r²SCAN gives Ti₃Ni₂Al₁₁ (I4/mmm) a formation energy of -0.50 eV per atom. r²SCAN predicts that Ca₃CdPb₂ (P4/nmm) has a formation energy of -0.60 eV per atom. r²SCAN predicts that ReCoB (P6̄2m) has a formation energy of -0.15 eV per atom. r²SCAN predicts that LiCuFe₂S₄ (I4̄) has a formation energy of -0.74 eV per atom. r²SCAN gives CaSn2P2 (P-3m1) a formation energy of -0.57 eV per atom. GGA-PBE predicts that MoOsSi (Pnma) (no spin) has a formation energy of -0.26 eV per atom. r²SCAN gives YPtGe (P6̄2m) a formation energy of -1.13 eV per atom. r2SCAN+rVV10 gives CsMo₃S₃ (P6₃/m) a formation energy of -0.97 eV per atom. r²SCAN gives B2 NdMg a formation energy of -0.12 eV per atom. r²SCAN predicts that NaLiEu₂As₂ (Ibam) has a formation energy of -1.08 eV per atom. r²SCAN predicts that NaHF₂ (R3̄m) has a formation energy of -2.39 eV per atom. Experimentally, it has a formation enthalpy of -216.6 kcal/mol, or -2.348 eV/atom (298 K). r²SCAN gives Li₂AgB₂ (R3̄m) a formation energy of -0.17 eV per atom. r²SCAN gives NbNiGa (Cmcm) a formation energy of -0.42 eV per atom. r²SCAN gives Li₃ScCl₆ (C2/m) a formation energy of -2.22 eV per atom. r2SCAN+U predicts that MnFeO₄ (I4̄) has a formation energy of -1.33 eV per atom. r²SCAN gives KCu₃O₂(AsO₄)₂ (C2/m) a formation energy of -1.01 eV per atom. r²SCAN gives GdCo₃B₂ (P6/mmm) a formation energy of -0.37 eV per atom. GGA-PBE gives Ti₂B₅ (C2/m) a formation energy of -0.87 eV per atom. GGA-PBE gives Li₄Mn₂As₃ (I4/mmm) a formation energy of -0.46 eV per atom. r2SCAN+rVV10 predicts that TlTeOF5 (Cm) has a formation energy of -1.98 eV per atom. r²SCAN gives Cu₃ScO₆ (R3̄m) a formation energy of -1.20 eV per atom. r2SCAN+U predicts that RbCoF₄ (P4/mbm) has a formation energy of -2.52 eV per atom. GGA-PBE gives hexagonal U₂Mo a formation energy of 0.04 eV per atom. GGA-PBE predicts that CsMgBr3 (P63/mmc) has a formation energy of -1.67 eV per atom.